Computed values

GaFeNiO4 in P4122, No. 91
functional: r2SCAN+U
mean Bader basin volume (Ni): 8.4 Å³
mean Bader basin volume (Fe): 7.3 Å³
mean Bader basin volume (Ga): 8.9 Å³
mean Bader basin volume (O): 11.9 Å³

TiOF in Pmmn, No. 59
functional: r2SCAN+U+rVV10
mean Bader basin volume (Ti): 8.4 Å³
mean Bader basin volume (O): 12.3 Å³
mean Bader basin volume (F): 13.1 Å³

C19H16ClRh in C2, No. 5
functional: r2SCAN+rVV10
mean Bader basin volume (Rh): 18.3 Å³
mean Bader basin volume (C): 10.4 Å³
mean Bader basin volume (H): 6.8 Å³
mean Bader basin volume (Cl): 29.0 Å³

AlTiHf2 in Pmma, No. 51
functional: r2SCAN
mean Bader basin volume (Hf): 19.6 Å³
mean Bader basin volume (Ti): 18.5 Å³
mean Bader basin volume (Al): 19.8 Å³

NpBa2N3 in Cmme, No. 67
functional: r2SCAN
mean Bader basin volume (Ba): 26.3 Å³
mean Bader basin volume (Np): 21.7 Å³
mean Bader basin volume (N): 16.9 Å³

Sn3ZnRh4Ca2 in P-4m2, No. 115
functional: r2SCAN
mean Bader basin volume (Ca): 14.4 Å³
mean Bader basin volume (Rh): 23.6 Å³
mean Bader basin volume (Zn): 15.7 Å³
mean Bader basin volume (Sn): 22.0 Å³

InYTl2I6 in R3, No. 146
functional: r2SCAN+rVV10
mean Bader basin volume (Tl): 35.0 Å³
mean Bader basin volume (Y): 16.0 Å³
mean Bader basin volume (In): 31.4 Å³
mean Bader basin volume (I): 52.4 Å³

Ni3Ti5 in I4/mcm, No. 140
functional: r2SCAN
mean Bader basin volume (Ti): 11.5 Å³
mean Bader basin volume (Ni): 19.0 Å³

γ-MgH2 in Pbcn
functional: r2SCAN
mean Bader basin volume (Mg): 5.8 Å³
mean Bader basin volume (H): 11.9 Å³

ScCaTe2 in R-3m, No. 166
functional: r2SCAN+rVV10
mean Bader basin volume (Ca): 14.4 Å³
mean Bader basin volume (Sc): 12.8 Å³
mean Bader basin volume (Te): 42.5 Å³

GeAs in R-3m
functional: r2SCAN+rVV10
mean Bader basin volume (Ge): 19.9 Å³
mean Bader basin volume (As): 28.2 Å³

Al2SrTeO6 in C2/c, No. 15
functional: r2SCAN
mean Bader basin volume (Sr): 16.2 Å³
mean Bader basin volume (Al): 3.6 Å³
mean Bader basin volume (Te): 16.7 Å³
mean Bader basin volume (O): 16.5 Å³

Ga2NiCoY in I-4m2, No. 119
functional: r2SCAN
mean Bader basin volume (Y): 15.5 Å³
mean Bader basin volume (Co): 15.3 Å³
mean Bader basin volume (Ni): 15.5 Å³
mean Bader basin volume (Ga): 17.4 Å³

BaGeSe3 in P21/c, No. 14
functional: r2SCAN+rVV10
mean Bader basin volume (Ba): 28.5 Å³
mean Bader basin volume (Ge): 15.3 Å³
mean Bader basin volume (Se): 34.8 Å³

CdPt5P in P4/mmm, No. 123
functional: r2SCAN
mean Bader basin volume (Pt): 17.2 Å³
mean Bader basin volume (Cd): 13.1 Å³
mean Bader basin volume (P): 10.7 Å³

HfZrRh in I4mm
functional: r2SCAN
mean Bader basin volume (Hf): 16.9 Å³
mean Bader basin volume (Zr): 16.3 Å³
mean Bader basin volume (Rh): 22.5 Å³

MnKBr4 in P-1, No. 2
functional: r2SCAN+U+rVV10
mean Bader basin volume (K): 22.3 Å³
mean Bader basin volume (Mn): 10.8 Å³
mean Bader basin volume (Br): 36.2 Å³

LaGeSi in I-4m2, No. 119
functional: r2SCAN
mean Bader basin volume (La): 22.9 Å³
mean Bader basin volume (Ge): 23.8 Å³
mean Bader basin volume (Si): 22.2 Å³

Ca3C3Cl2 in Cmcm, No. 63
functional: r2SCAN
mean Bader basin volume (Ca): 13.3 Å³
mean Bader basin volume (C): 16.9 Å³
mean Bader basin volume (Cl): 28.7 Å³

YRuGa3 in Pm-3m
functional: r2SCAN
mean Bader basin volume (Y): 14.7 Å³
mean Bader basin volume (Ru): 20.1 Å³
mean Bader basin volume (Ga): 17.3 Å³

AuMoTi3 in Cmcm, No. 63
functional: r2SCAN
mean Bader basin volume (Ti): 11.9 Å³
mean Bader basin volume (Mo): 21.0 Å³
mean Bader basin volume (Au): 23.8 Å³

Zn5Au2Sr in Immm, No. 71
functional: r2SCAN
mean Bader basin volume (Sr): 19.0 Å³
mean Bader basin volume (Au): 25.9 Å³
mean Bader basin volume (Zn): 16.3 Å³

CaRh4Sn6 in I-42m
functional: r2SCAN
mean Bader basin volume (Ca): 14.2 Å³
mean Bader basin volume (Rh): 20.5 Å³
mean Bader basin volume (Sn): 22.8 Å³

C18H10Cl2N2 in P21/c, No. 14
functional: r2SCAN+rVV10
mean Bader basin volume (C): 10.0 Å³
mean Bader basin volume (H): 5.4 Å³
mean Bader basin volume (N): 13.6 Å³
mean Bader basin volume (Cl): 29.3 Å³

In5LaCa4 in P4/mmm, No. 123
functional: r2SCAN
mean Bader basin volume (Ca): 15.6 Å³
mean Bader basin volume (La): 26.5 Å³
mean Bader basin volume (In): 39.9 Å³

CrW2V in Fm-3m, No. 225
functional: r2SCAN
mean Bader basin volume (V): 9.9 Å³
mean Bader basin volume (W): 17.6 Å³
mean Bader basin volume (Cr): 11.0 Å³

Cu3Mg3(AsO4)4 in P21/c
functional: r2SCAN+U
mean Bader basin volume (Cu): 10.2 Å³
mean Bader basin volume (Mg): 5.0 Å³
mean Bader basin volume (As): 7.6 Å³
mean Bader basin volume (O): 14.8 Å³

Ga3Au4Ag2 in Cmce, No. 64
functional: r2SCAN
mean Bader basin volume (Ag): 18.4 Å³
mean Bader basin volume (Au): 21.2 Å³
mean Bader basin volume (Ga): 13.9 Å³

YBa3Sb2O9 in P-3m1, No. 164
functional: r2SCAN
mean Bader basin volume (Ba): 22.9 Å³
mean Bader basin volume (Y): 11.8 Å³
mean Bader basin volume (Sb): 10.2 Å³
mean Bader basin volume (O): 14.0 Å³

Al2Ca5 in R-3m, No. 166
functional: r2SCAN
mean Bader basin volume (Ca): 18.6 Å³
mean Bader basin volume (Al): 66.0 Å³

CrAuSe2 in R-3m, No. 166
functional: r2SCAN
mean Bader basin volume (Au): 29.1 Å³
mean Bader basin volume (Cr): 10.6 Å³
mean Bader basin volume (Se): 25.1 Å³

Y4CoSn in C2/c
functional: r2SCAN
mean Bader basin volume (Y): 21.9 Å³
mean Bader basin volume (Co): 29.5 Å³
mean Bader basin volume (Sn): 46.5 Å³